DFT results

| compound | symmetry | system | method | remark | result |
|---|---|---|---|---|---|
| Lu4SeS3 | Pm-3m | - | SOGGA | - | transverse sound velocity vt of the polycrystalline aggregate 2.158 km s⁻¹; Debye temperature from elastic wave velocities 268.6 K |
| monoclinic CoAgCu(100) slab | C2/m | 11.9 Å thick layer | MACE-MPA-0 (machine-learned potential) | - | surface energy per unit area 1.36 J/m2 |
| Ti3In | - | (001) slab, ~10 Å thick ({10-10} of the parent hexagonal lattice), outermost In replaced by Al | HSE06 | - | electronic density of states near the Fermi level (within about 0.2 eV) 0.682 states/eV per atom |
| InAl3P3Sb | R3m | (11-20) surface, 8.1 Å film | HSE06 | - | average nearest-neighbor distance 2.402 Å; distance between the top and bottom atomic planes of the slab 7.253 Å; shortest nearest-neighbor distance 2.322 Å |
| tetragonal Zr3NbCu2(101) slab | P4/mmm | 9.3 Å thick layer | WC | - | computed bandgap energy 0.00 eV |
| trigonal Mo3SnS5Se3 | P3m1 | neutral S vacancy (VS) (site 4 of 5), 36 atoms per supercell, pure elements as reference | vdW-DF3-opt1 | doubtful: it includes the strain energy of another functional's geometry | E_form -0.86 eV |
| rhombohedral Sr4N2HBr | R-3m | S-on-N substitution (SN), 1/8 substitution | optPBE-vdW | doubtful: the moment doesn't fit the electron count, so bands are partly filled on this k-mesh | total spin moment ms of the cell 0.524 Bohr magnetons; largest single-site spin moment (m_max) 0.021 Bohr magnetons |
| trigonal InGaSSe | P3m1 | free-standing 2D crystal, 1-layer | LDA | - | ionisation energy 6.12 eV |
| SrCaHgP2 | Cmc21 | (100) surface, 8.5 Å film | r2SCAN | - | surface energy per unit area 0.98 J/m2 |
| Ni4Co4Si3Ge | Pm | - | PBEsol | - | ΔEf -0.49 eV/atom |
| CaPS3 | R-3 | - | HSE06+D3 | - | atomic volume 24.3 Å³ per atom |
| orthorhombic Ga4Se3S | Pmc21 | - | r2SCAN+D3(BJ) | - | cell parameter a 3.712 Å; length of lattice vector b 6.426 Å; lattice constant c 16.01 Å |
| orthorhombic Au3In(001) slab | Pmmn | 20.5 Å thick layer | PBEsol | - | work function Φ 4.63 eV |
| orthorhombic Sc3Ir2Cu(100) slab | Cmmm | 6.8 Å thick layer | LDA | doubtful: it includes the strain energy of another functional's geometry | surface energy per unit area 1.95 J/m2 |
| tetragonal BaNiZnAs2 | I-4m2 | - | r2SCAN | - | ΔEf -0.70 eV/atom |
| kotulskite (PdTe) | P63/mmc | Ir substituting for Pd, 1 in 16 | vdW-DF-C09 | doubtful: it includes the strain energy of another functional's geometry | substitution energy E_sub 1.08 eV |
| monoclinic In3GaAl2AsP5 | Cm | - | PBEsol | - | atomic volume 23.1 Å³ per atom |
| orthorhombic RbKAu2S2 | Amm2 | Ag-on-Au substitution (AgAu), 12.5% Ag doping | HSE06 | - | cell parameter a 6.802 Å; length of lattice vector b 6.563 Å; lattice constant c 8.115 Å; mean dopant-site bond length (CN = 2) 2.361 Å; per-atom volume change ΔV/V0 -0.882 % |
| monoclinic SrMg6In6 | C2/m | neutral In-on-Mg antisite defect (InMg) (site 2 of 2), 26 atoms per supercell, pure elements as reference | HSE06 | doubtful: it includes the strain energy of another functional's geometry | E_form 0.17 eV |
| monoclinic KLaSiSe4 | P21 | In-on-Si substitution (InSi), 1/4 substitution | PBEsol | - | substitution energy E_sub 1.37 eV |
| trigonal HfCo2NiSi5 | P3m1 | Ga-on-Si substitution (GaSi) (site 5 of 5), 1/20 substitution | PBEsol | - | substitution energy E_sub 0.34 eV |
| monoclinic TiAl5(010) slab | C2/m | 12.8 Å thick layer | v2-sregTM | - | work function Φ 4.00 eV |
| hexagonal Y3PtAl3Ge2(10-10) slab | P-62m | 6.0 Å thick layer | HSE06 | - | computed bandgap energy 0.00 eV |
| trigonal W2CrSe4Te2 | P3m1 | neutral Se vacancy (VSe) (site 3 of 4), 36-atom simulation cell | rVV10 | doubtful | computed largest gap near EF 0.370 eV |
| monoclinic Hf2NiP(010) slab | P21/m | 5.3 Å thick layer | LDA | - | computed bandgap energy 0.00 eV |
| Rb2NiBr4Cl2 | I4/mmm | (101) surface, 5.8 Å film | PBEsol | - | ionisation energy 5.88 eV |
| rhombohedral RbScTe2 | R3m | Sb-on-Te substitution (SbTe) (site 2 of 2), 1/14 substitution | PBEsol | doubtful | substitution energy E_sub 1.75 eV |
| Ba3Au4 | Immm | (100) surface, 10.9 Å film | r2SCAN+D3(BJ) | - | electronic density of states near the Fermi level (within about 0.2 eV) 0.625 states/eV per atom |
| CaFeNiSi2 | I-4m2 | neutral Si-on-Fe antisite, 45-atom cell, from the pure elements | SCAN+rVV10 | doubtful: it includes the strain energy of another functional's geometry | E_form 0.44 eV |
| CdHg3SSe3 | Amm2 | - | MACE-MPA-0 (machine-learned potential) | - | G_VRH 12.45 GPa; Young's modulus E in the Hill approximation 33.91 GPa; frequency of the highest optical mode at Γ in the computed cell 214.0 cm-1; mixing energy relative to Cd4SSe3 and Hg4SSe3 in the Amm2 structure -0.530 meV atom⁻¹; Hill-averaged Poisson ratio 0.361; longitudinal acoustic velocity (polycrystalline average) 2.898 km s⁻¹ |
| monoclinic BiS2 | C2/m | - | rev-vdW-DF2 | - | atomic volume 23.9 Å³ per atom |
| triclinic In2Al2PSb3 | P1 | Te-on-Sb substitution (TeSb) (site 1 of 3), 1/12 substitution | HSE06 | - | substitution energy E_sub 0.45 eV |